## orthorhombic GeS₂ (space group No. 72), +1.2% biaxial strain in the (001) plane
rVV10 results
average electron effective mass: 0.62 m0

## NaLiH2 (space group P4/mmm), -2% biaxial strain in the (001) plane
r²SCAN results
average electron effective mass: 0.47 m0

## rhombohedral Nb₂PbO₆ (space group No. 146)
GGA-PBE results
remark: doubtful
average electron effective mass: 5.54 m0

## cubic BiLiCs₂Br₆ (space group No. 225), +0.5% uniaxial strain along [111]
GLLB-SC results
remark: doubtful
average electron effective mass: 0.56 m0